DFT results

Within r2SCAN+rVV10, a neutral fluorine interstitial in MgO (54-atom simulation cell) is found to have a net spin magnetic moment per cell of 1 μ_B and a largest on-site spin moment of 0.634 μ_B.
Fe substituting for Ga (site 1 of 2) in GaAl2N3 (R3) (1 in 8) was studied in PBE, where its net spin magnetic moment per cell equals 5.001 μ_B and its largest on-site spin moment equals 3.744 μ_B.
Within mBJ, indium-site cadmium in InSb (1 out of 16) (remark: doubtful) is found to have a net spin magnetic moment per cell of 0.170 μ_B and a largest on-site spin moment of 0.009 μ_B.
A neutral vacant chlorine site in trigonal Mg2PCl (P3m1, #156) (36-atom simulation cell) was studied in LAK, where its net spin magnetic moment per cell equals 1 μ_B and its largest on-site spin moment equals 0.056 μ_B.
Within HSE06, N substituting for Si (site 3 of 3) in orthorhombic BaSi2 (Pnma) (1 in 16) (remark: doubtful) is found to have a net spin magnetic moment per cell of 0.000 μ_B and a largest on-site spin moment of 0.000 μ_B.
Within PBEsol+D3(BJ), a neutral vacant germanium site (site 2 of 2) in monoclinic GeSi2N4 (Pm, #6) (28-atom simulation cell) is found to have a net spin magnetic moment per cell of 3.999 μ_B and a largest on-site spin moment of 0.926 μ_B.
Within LDA, oxygen-site phosphorus (next to 2 Al) in rhombohedral YAlO3 (R3, #146) (16.7% P doping) is found to have a net spin magnetic moment per cell of 1 μ_B and a largest on-site spin moment of 0.309 μ_B.
Oxygen-site chlorine (4-fold site) in orthorhombic HfZr2TiO8 (Fmm2, #42) (1 out of 16) was studied in PBEsol (remark: doubtful: it relaxed to a cell whose proportions differ from the given one's by over 8%), where its net spin magnetic moment per cell equals 1 μ_B and its largest on-site spin moment equals 0.429 μ_B.
A neutral phosphorus interstitial in tetragonal GaAlP2 (P-4m2, #115) (32-atom simulation cell) was studied in PBEsol (remark: doubtful), where its net spin magnetic moment per cell equals 0.926 μ_B.
As substituting for S (next to 3 Sn) in TiSnS2Se2 (P3m1) (1 in 8) was studied in r2SCAN+rVV10 (remark: doubtful: the moment doesn't fit the electron count, so bands are partly filled on this k-mesh), where its net spin magnetic moment per cell equals 0.778 μ_B and its largest on-site spin moment equals 0.178 μ_B.
Magnesium-site silver (site 1 of 2) in monoclinic Mg4ZnO5 (C2/m, #12) (1 out of 12) was studied in WC, where its net spin magnetic moment per cell equals 1 μ_B and its largest on-site spin moment equals 0.387 μ_B.
A neutral oxygen interstitial in cubic CeAs (Fm-3m, #225) (32-atom simulation cell) was studied in PBEsol (remark: doubtful), where its net spin magnetic moment per cell equals 8.722 μ_B.
Within PBEsol, molybdenum-site vanadium in cubic MoO3 (Pm-3m, #221) (1 out of 8) is found to have a net spin magnetic moment per cell of 0.103 μ_B and a largest on-site spin moment of 0.010 μ_B.
A neutral Zr-on-Sr antisite in Sr2ZrSnO6 (I4/m) (30-atom cell) was studied in RPBE (remark: doubtful), where its net spin magnetic moment per cell equals 0.200 μ_B and its largest on-site spin moment equals 0.031 μ_B.
N substituting for O (site 4 of 4) in Bi2Al4O9 (Pbam) (1 in 18) was studied in PBEsol+D3(BJ), where its net spin magnetic moment per cell equals 1 μ_B and its largest on-site spin moment equals 0.848 μ_B.
Within LDA, a neutral K interstitial in KCoO2 (Cmme) (32-atom cell) (remark: doubtful) is found to have a net spin magnetic moment per cell of 0.005 μ_B and a largest on-site spin moment of 2.143 μ_B.